First-principles data

* CdZn5SeTe5 [P3m1], V_Cd× defect, 48-atom supercell, referenced to the pure elements: GGA-PBEsol ΔE_f 2.55 eV
* Sr2Pt3Sn [R-3m], V_Sr× defect, 24-atom supercell, referenced to the pure elements: r²SCAN ΔE_f 1.53 eV
* MgYCu4 [F-43m], Pt substituting for Cu, 1 in 16: r2SCAN+rVV10 substitution energy -1.48 eV
* CoCu [P4/nmm]: GGA-PBEsol compression modulus 191 GPa
* CsAuTe [Pmma], (001) surface, thickness t = 21.8 Å: PBEsol+D3(BJ) (remark: doubtful: it includes the strain energy of another functional's geometry) γ_surf 0.28 J/m2
* Ga4Al3N5P2 [Cm], V_Ga× defect (site 2 of 4), 28-atom supercell, referenced to the pure elements: r2SCAN+D4 (remark: doubtful: it includes the strain energy of another functional's geometry) ΔE_f 6.13 eV
* GaAlS3, V_S× defect (next to 2 Al and 1 Ga) in a sheet, 20-site supercell: HSE12s calculated maximum gap around the Fermi energy 2.497 eV, calculated electronic gap between occupied and empty levels 2.497 eV
* Ca2Ir4ZnP3 [P-4m2], Zn_P× defect (5-fold site), 30-site supercell: GGA-PBEsol D(E) averaged from about 0.4 eV below to about 0.4 eV above E_F 0.361 states/eV per atom
* SrPdCuGe2 [I-4m2], Zn_Ge defect, site fraction 1/10: DFT-LDA D(E) averaged from about 0.4 eV below to about 0.4 eV above E_F 0.449 states/eV per atom
* W2BC2 [Imm2]: revTPSS (remark: doubtful: it includes the strain energy of another functional's geometry) enthalpy of mixing ΔH_mix from the Imm2 end members W2B3 and W2C3 38.48 meV atom⁻¹
* TiCrIr6 [P-6m2]: HSEsol D(E) averaged from about 0.4 eV below to about 0.4 eV above E_F 0.378 states/eV per atom
* Cu5ZnO8 [I-4m2], Li_Cu defect (4-fold site), site fraction 1/10: GGA-PBEsol unit-cell edge length a 5.824 Å, lattice parameter c 8.245 Å, mean distance between the dopant and its 4 nearest neighbours 1.991 Å, per-atom volume change ΔV/V_0 0.126 %
* Ni3AuC [Pm-3m], N_C defect, site fraction 1/7: r2SCAN+rVV10 substitution energy -0.87 eV
* cubic double perovskite Sr2AlNbO6, Rh_Al defect, site fraction 1/4: DD-RSH-CAM calculated maximum gap around the Fermi energy 5.597 eV, calculated electronic gap between occupied and empty levels 5.597 eV
* WCrFeAl [F-43m], Si_Al defect, site fraction 1/8: PBEsol+DMFT maximum long-time d-shell magnetic moment in the paramagnetic phase 0.552 μ_B, maximum equal-time d-shell moment 1.914 μ_B
* In6GaBi2 [C2/m]: GGA-PBEsol D(E) averaged from about 0.2 eV below to about 0.2 eV above E_F 0.418 states/eV per atom